alpha-Al2O3, Si-for-O substitution, charge state +4, Si relaxed off-center, resembling an interstitial–vacancy pair; HSE06 (partly with r2SCAN force constants) + T-matrix (remark: not checked against measurements; the defect's scattering is probably a little low; a weak resonance can come from the cell's size); phonon-scattering resonance frequency f_res 3.7 THz
As1 Ga1, Cr-for-Ga substitution, charge state -1, 4 unpaired electrons; r2SCAN + T-matrix (remark: not checked against measurements; the defect's scattering is probably a little low; a weak resonance can come from the cell's size; leaves out scattering by the defect's spin or reorientation; rough, as its electronic state depends on the k-points; sensitive to a small gap between the defect's levels); phonon-scattering resonance frequency f_res 0.94 THz
3C-SiC (F-43m, cubic), Cl-for-C substitution, charge state +1; PBEsol (partly with r2SCAN force constants) + T-matrix (remark: not checked against measurements; the defect's scattering is probably a little low; a weak resonance can come from the cell's size; from a small supercell, whose images affect the defect strongly); phonon-scattering resonance frequency f_res 5.6 THz
cubic BAs (F-43m), interstitial Ta, charge +1; HSE06 (partly with r2SCAN force constants) + T-matrix (remark: not checked against measurements; from a small supercell, whose images affect the defect strongly); phonon-scattering resonance frequency f_res 2.3 THz
diamond (C), substitutional F, charge state -1, 2 unpaired electrons; HSE06 (partly with r2SCAN force constants) + T-matrix (remark: not checked against measurements; leaves out scattering by the defect's spin or reorientation; from a small supercell, whose images affect the defect strongly); phonon-scattering resonance frequency f_res 7.2 THz
wurtzite AlN (P63mc), Au on Al's site, charge -2; PBEsol (partly with r2SCAN force constants) + T-matrix (remark: not checked against measurements; the defect's scattering is probably a little low; a weak resonance can come from the cell's size; from a small supercell, whose images affect the defect strongly; rough, as an atom is too loosely held to be harmonic); phonon-scattering resonance frequency f_res 1.0 THz
Ga1 In1 O4 Zn1 (R3m, rhombohedral), H-for-O substitution, ordered structural model, O site with 1 Ga and 3 Zn nearest neighbors, q = +1; HSE06 (partly with r2SCAN force constants) + T-matrix (remark: not checked against measurements; the defect's scattering is probably a little low; a weak resonance can come from the cell's size; the real, disordered material conducts heat much less well); phonon-scattering resonance frequency f_res 2.3 THz
c-BN, Cl-for-N substitution, defect charge +1, spin magnetic moment 1 μ_B; PBEsol (partly with r2SCAN force constants) + T-matrix (remark: not checked against measurements; the defect's scattering is probably a little low; a weak resonance can come from the cell's size; leaves out scattering by the defect's spin or reorientation; rough, as a distortion around the defect is nearly unstable; rough, as it relaxed to another structure than r2SCAN's; that move may be an artifact of one k-point); phonon-scattering resonance frequency f_res 4.3 THz
Ge, substitutional Cd, charge state -2; HSE06 (partly with r2SCAN force constants) + T-matrix (remark: not checked against measurements); phonon-scattering resonance frequency f_res 1.7 THz
MgO (Fm-3m), Bi on Mg's site, charge +1; PBEsol (partly with r2SCAN force constants) + T-matrix (remark: not checked against measurements; the defect's scattering is probably a little low; a weak resonance can come from the cell's size); phonon-scattering resonance frequency f_res 3.1 THz
beta-Si3N4 (P63/m, hexagonal), Mn-for-Si substitution, charge state -2, 5 unpaired electrons; HSE06 (partly with r2SCAN force constants) + T-matrix (remark: not checked against measurements; the defect's scattering is probably a little low; a weak resonance can come from the cell's size; leaves out scattering by the defect's spin or reorientation; this method makes the pure crystal's conductivity far too high); phonon-scattering resonance frequency f_res 4.7 THz
In1 P1, Al-for-In substitution, uncharged; HSE06 (partly with r2SCAN force constants) + T-matrix (remark: not checked against measurements); phonon-scattering resonance frequency f_res 3.2 THz